Computed values

NbAu₂ (No. 191), (101̄0) face, 8.0-Å-thick slab / r2SCAN meta-GGA / surface energy per unit area 2.02 J m⁻²
TaW₄Ir₅ (No. 123) / PET-OMat-S (machine-learned potential) / lowest optical phonon frequency at Γ (imaginary shown as negative) 48.07 cm-1
LaPtPdAl₂ (No. 129) / TM (remark: doubtful: it includes the strain energy of another functional's geometry) / ΔEf -0.91 eV/atom
Zr₃Co₂Cu₃ (No. 189) / r2SCAN meta-GGA / cell length a 6.612 Å / c-axis lattice parameter 3.290 Å / crystallographic density Dx 7.759 g cm⁻³ / avg. NN distance rNN 2.582 Å / minimum interatomic distance 2.571 Å
γ-Mg₂SiO₄, Pb_Mg, 1 of 8 replaced / GGA-PBEsol / substitution energy E_sub 6.51 eV
MgScInS₄ (No. 74), Te_S (next to 1 In, 1 Mg and 2 Sc), 1 of 16 replaced / r2SCAN meta-GGA / substitution energy E_sub 1.54 eV
NbAs₂ (No. 12), (100) face, 4.1-Å-thick slab / GGA-PBEsol / surface energy per unit area 1.26 J m⁻²
SnO₂ (No. 194) / HSE06 hybrid DFT (remark: doubtful) / hole effective mass (harmonic mean over directions) 3.604 m_e
CuCo2As2O8 (P-1), (001) surface, 18.7 Å film / r2SCAN meta-GGA / maximum site-projected spin moment 2.639 μB
ordered PbSe₀.₅Te₀.₅ (No. 31), (100) face, 4.5-Å-thick slab / r2SCAN meta-GGA / surface energy per unit area 0.21 J m⁻²
Nb₂SiC (No. 194) / MS0 / V/N 13.8 A^3/atom
Nb7Pt (R-3m), neutral Nb vacancy (site 2 of 3), 32-atom cell / HSE03 / DOS within ~0.4 eV of EF 0.741 states/eV per atom